We ran r2SCAN+U on PbMnO(BO3) (Pnma) (at 600 K) and found that its lattice thermal conductivity κL is 1.5 W/(m K), its phonon thermal conductivity of the isotopically pure crystal is 1.6 W/(m K), its κph with boundary scattering for 100 nm grains is 1.4 W/(m K), its thermal diffusivity of the lattice is 0.52 mm²/s, its volumetric specific heat at constant volume is 2.92 MJ/(m³ K) and its heat-capacity-weighted relative anharmonic linewidth (% of phonon frequency) is 5.3.

We ran r2SCAN+rVV10 on lanthanum(III) selenide (Pnma) (300 K) and found that its κL along a is 2.1 W/(m K), its lattice thermal conductivity κl in the b direction is 3.1 W/(m K) and its lattice thermal conductivity along the c axis is 2.0 W/(m K).

We ran DFT-r2SCAN on BaCa2MgSi2O8 (P-3) (at 600 K) and found that its κL along a is 1.8 W/(m K), its lattice thermal conductivity κl in the b direction is 1.8 W/(m K) and its lattice thermal conductivity along the c axis is 2.3 W/(m K).

We ran DFT-r2SCAN on half-Heusler TaRuSb (300 K) and found that its lattice thermal conductivity κL is 22 W/(m K), its phonon thermal conductivity of the isotopically pure crystal is 23 W/(m K), its κph with boundary scattering for 100 nm grains is 12 W/(m K), its thermal diffusivity of the lattice is 11 mm²/s, its volumetric specific heat at constant volume is 2.01 MJ/(m³ K) and its heat-capacity-weighted relative anharmonic linewidth (% of phonon frequency) is 0.49.

We ran DFT-r2SCAN on Sr7Zr(BO3)6 (R-3) (300 K) and found that its κL along a is 0.99 W/(m K), its lattice thermal conductivity κl in the b direction is 0.99 W/(m K) and its lattice thermal conductivity along the c axis is 1.3 W/(m K).

When ZnGaAlO4 (Imma) (at 600 K) is calculated with DFT-r2SCAN, the lattice thermal conductivity κL is 10 W/(m K), the phonon thermal conductivity of the isotopically pure crystal is 10 W/(m K), the κph with boundary scattering for 100 nm grains is 6.6 W/(m K), the thermal diffusivity of the lattice is 2.7 mm²/s, the volumetric specific heat at constant volume is 3.83 MJ/(m³ K) and the heat-capacity-weighted relative anharmonic linewidth (% of phonon frequency) is 2.8.

When Cr(PO4)F (C2/c) (300 K) is calculated with r2SCAN+U, the lattice thermal conductivity κL is 7.1 W/(m K), the phonon thermal conductivity of the isotopically pure crystal is 7.1 W/(m K), the κph with boundary scattering for 100 nm grains is 5.6 W/(m K), the thermal diffusivity of the lattice is 3.0 mm²/s, the volumetric specific heat at constant volume is 2.38 MJ/(m³ K) and the heat-capacity-weighted relative anharmonic linewidth (% of phonon frequency) is 1.6.

When SrMn3(PO4)3 (Imma) (300 K) is calculated with r2SCAN+U, the lattice thermal conductivity κL is 3.6 W/(m K), the phonon thermal conductivity of the isotopically pure crystal is 3.6 W/(m K), the κph with boundary scattering for 100 nm grains is 2.6 W/(m K), the thermal diffusivity of the lattice is 1.6 mm²/s, the volumetric specific heat at constant volume is 2.26 MJ/(m³ K) and the heat-capacity-weighted relative anharmonic linewidth (% of phonon frequency) is 1.9.